First-principles data

At the transition-state theory on rev-vdW-DF2//r2SCAN+rVV10 level, MoO2Cl2 adsorbed on a full inhibitor layer of hexanethiol (bound by HexSH → C6H13S* + ½ H2; 5.9 per nm²) on bare (110) face of molybdenum (cell footprint 1.54 nm², gas pressure set to 10 Pa) (remark: not checked against measurements; it binds more strongly between the inhibitors; with estimated vibrations) shows a log10 of the equilibrium site occupancy (fraction of sites) by the intact molecule at 400 °C, neglecting reactions of -9.1.
At the optB88-vdW//r2SCAN+rVV10 level, the reaction Ru(tmm)(CO)3 → C7H5O3Ru* + H* (by C-H scission; Ru(tmm)(CO)3 = tricarbonyl(trimethylenemethane)ruthenium) at a full inhibitor layer of benzoic acid (bound by PhCOOH → C7H5O2* + ½ H2; 1.9 per nm²) on bare (0001) face of ruthenium (slab cell with a surface area of 1.57 nm²) (remark: not checked against measurements; the inhibitors move aside, over an unknown barrier) shows an apparent activation energy relative to the separated reactants of 1.36 eV, a ΔE‡ shift of the TS level by the inhibitor (inhibited − uninhibited, best site on each) of 4.08 eV and a ΔE_rxn (separated reactants → adsorbed products) of 1.08 eV.
At the transition-state theory on optB88-vdW//r2SCAN+rVV10 level, dicobalt hexacarbonyl tert-butylacetylene adsorbed on a full inhibitor layer of butanethiol (bound by BuSH → C4H9S* + ½ H2; 5.6 per nm²) on bare TiN(100) slab (cell footprint 1.78 nm², gas pressure set to 10 Pa) (remark: not checked against measurements; its electronic state is in doubt; the reference layer relaxed to a lower form; with estimated vibrations) shows a log10 of the equilibrium site occupancy (fraction of sites) by the intact molecule at 250 °C, neglecting reactions of -8.2.
According to transition-state theory on r2SCAN+rVV10, (cyclopentadienyl)tris(dimethylamido)hafnium adsorbed on a full inhibitor layer of octylphosphonic acid (bound by OctPO3H2 → PC8H18O3* + ½ H2; 5.4 per nm²), less one molecule per cell, on bare (111) face of copper (cell footprint 1.48 nm², gas pressure set to 10 Pa) (remark: not checked against measurements; the reference layer relaxed to a lower form; with estimated vibrations) has a log10 of the equilibrium site occupancy (fraction of sites) by the intact molecule at 250 °C, neglecting reactions of -10.3.
At the r2SCAN+rVV10 level, the reaction [C4H9O3P]H* + Ru(EtCp)2 → [C4H9O3P]Ru(EtCp)* + EtCpH (Ru(EtCp)2 = bis(ethylcyclopentadienyl)ruthenium) at a full inhibitor layer of butylphosphonic acid (bound by BuPO3H2 + OH* → PC4H10O3* + H2O; 3.4 per nm²) on native oxide of molybdenum, modeled as amorphous MoO₃ with 4.1 OH per nm² (slab cell with a surface area of 1.46 nm²) (remark: its electronic state is in doubt; may be too low, as electrons probably enter the slab's coarsely sampled conduction band; one patch of a glass that a learned potential made) shows a reacting H···C separation at the transition state of 1.37 Å, a reacting Ru···O separation at the transition state of 2.19 Å, a reacting O···H separation at the transition state of 1.23 Å and a d(Ru–C)_TS, longest of 5 reacting pairs of 2.98 Å.
At the optB88-vdW//r2SCAN+rVV10 level, the reaction Hf(OtBu)4 → Hf(OtBu)3* + OtBu* (Hf(OtBu)4 = tetrakis(tert-butoxo)hafnium) on bare amorphous HfO₂ surface (slab cell with a surface area of 1.19 nm²) (remark: not checked against measurements; one patch of a glass that a learned potential made) shows a ΔE_rxn (separated reactants → adsorbed products) of -3.70 eV.
According to r2SCAN+rVV10, the reaction [C8H18O3P]* + Mo(CO)6 → [C8H18O3P]Mo(CO)5* + CO at a full inhibitor layer of octylphosphonic acid (bound by OctPO3H2 + OH* → PC8H18O3* + H2O; 4.1 per nm²), less one molecule per cell, on amorphous SiO₂ surface with an OH density of 4.1 nm⁻² (slab cell with a surface area of 1.45 nm²) (remark: not checked against measurements; one patch of a glass that a learned potential made; the reference layer relaxed to a lower form; the slab has a lower form) has a ΔE_rxn (separated reactants → adsorbed products) of 1.15 eV.
At the transition-state theory on r2SCAN+rVV10 level, H2O adsorbed on a full inhibitor layer of (dimethylamino)trimethylsilane (bound by SiMe3(NMe2) + H* → SiC3H9* + C2H7N; 2.8 per nm²) on native oxide of Co metal (wurtzite CoO(0001) model, 5.7 bridging OH groups per nm²) (slab cell with a surface area of 1.40 nm²) (remark: this method missed its lab check on layers' densities and losses; includes a rearrangement of the surface) shows an Arrhenius Ea for molecular desorption at 250 °C of 0.48 eV, a lg(A/s⁻¹) for desorption of the undissociated molecule, T = 250 °C of 17.0, a log10 of the rate constant for non-dissociative desorption in s⁻¹ at 150 °C of 11.4 and a log10 of the rate constant for non-dissociative desorption in s⁻¹ at 250 °C of 12.5.
According to transition-state theory on rev-vdW-DF2//r2SCAN+rVV10, the reaction MoCl5 → MoCl4* + Cl* at a full inhibitor layer of (dimethylamino)trimethylsilane (bound by SiMe3(NMe2) → SiC3H9* + C2H6N*; 1.2 per nm²) on (2×1) oxygen-covered W(110) surface (½ ML in threefold sites) (cell footprint 1.70 nm², gas pressure set to 10 Pa) (remark: not checked against measurements; its electronic state is in doubt; with estimated vibrations) has a log10 of the backward rate constant (s⁻¹) at 400 °C of 3.7.
According to transition-state theory on ωB97M-V//r2SCAN+rVV10, MoO2Cl2 adsorbed on a full inhibitor layer of (dimethylamino)dimethyl(octyl)silane (bound by SiMe2(nOct)(NMe2) + H* → SiC10H23* + C2H7N; 2.7 per nm²), less one molecule per cell, on amorphous Al₂O₃ surface with an OH density of 7.2 nm⁻² (cell footprint 1.11 nm², gas pressure set to 10 Pa) (remark: not checked against measurements; it binds more strongly between the inhibitors; one patch of a glass that a learned potential made; rates may be too high at low temperature; the slab has a lower form; with estimated vibrations) has a log10 of the equilibrium site occupancy (fraction of sites) by the intact molecule at 400 °C, neglecting reactions of -9.3.
At the transition-state theory on HSE06-D3(BJ)//r2SCAN+rVV10 level, H2 adsorbed on amorphous WO3 with 4.1 OH per nm² (a model of tungsten's native oxide), carrying the product of O-H* + Ru(acac)2(CO)2 → O-Ru(acac)(CO)2* + Hacac (slab cell with a surface area of 1.46 nm²) (remark: not checked against measurements; one patch of a glass that a learned potential made; the precursor's own reaction is doubtful) shows a log10 of the rate constant for non-dissociative desorption in s⁻¹ at 150 °C of 12.3, a log10 of the rate constant for non-dissociative desorption in s⁻¹ at 250 °C of 12.6, a log10 of the rate constant for non-dissociative desorption in s⁻¹ at 350 °C of 12.7 and a log10 of the rate constant for non-dissociative desorption in s⁻¹ at 450 °C of 12.8.